{"compound": "a single Re adatom on α-cristobalite SiO2(101) with 2.4 OSiMe3 and 2.4 OH per nm²", "system": "unreacted with the surface", "method": "rev-vdW-DF2", "remark": "the same calculation in r2SCAN+rVV10 missed its lab check; an atom lies within the surface; rests on an intact structure that is metastable against reacting with the surface", "binding energy relative to the free atom (positive = bound) [eV]": 0.27}
{"compound": "lone bismuth adatom on monolayer MoTe2", "system": "not reacted with the substrate", "method": "DFT (PBEsol)", "remark": "the same calculation in r2SCAN+rVV10 missed its lab check", "binding energy relative to the free atom (positive = bound) [eV]": 0.46}
{"compound": "single Ta adatom on hydroxylated monoclinic HfO2(-111), with 2.3 terminal OH and 2.3 bridging OH per nm²", "system": "adsorbate–surface reactions permitted", "method": "r2SCAN+rVV10", "remark": "this method missed its lab check; may include a change of the surface itself; it reacts with the surface, and a lower structure may well be missing", "binding energy relative to the free atom (positive = bound) [eV]": 4.13}
{"compound": "a single Co adatom on Si(100)-(2×1), with one OH and one H on each dimer, and every OH on the same side of the row", "system": "including any reaction with the surface", "method": "r2SCAN+rVV10", "remark": "this method missed its lab check; an atom lies within the surface; it reacts with the surface, and a lower structure may well be missing", "binding energy relative to the free atom (positive = bound) [eV]": 3.73}
{"compound": "one Mn adatom on adsorbate-free wurtzite ZnO(10-10)", "system": "not reacted with the substrate", "method": "DFT (PBEsol)", "remark": "the same calculation in r2SCAN+rVV10 missed its lab check; the intact adatom is only metastable", "binding energy relative to the free atom (positive = bound) [eV]": 2.58}
{"compound": "a single Mn adatom on bare ZrN(100)", "system": "unreacted with the surface", "method": "RPBE", "remark": "the same calculation in r2SCAN+rVV10 missed its lab check", "binding energy relative to the free atom (positive = bound) [eV]": 1.47}